Calculated properties

Calculations on Sr₃Ir₂O₈ (strontium iridium oxide) (space group P6̄) (temperature: 300) with Boltzmann equation in PET-OMat, on a structure that the potential relaxed and DFT didn't yield an average fractional linewidth Γ/ω at T = 300 K from the phonon BTE with an ML potential of 1.56 %, a coherence fraction κC/κL at 300 K (MLIP, BTE) of 7.48 %, a proportion of heat-carrying phonon scattering due to 4-phonon interactions at 300 K (Peierls-Boltzmann equation, machine-learning force field) of 4.7 % and a MLIP-BTE mean free path Λ50 at 50% thermal conductivity accumulation at 300 K of 23.0 nm.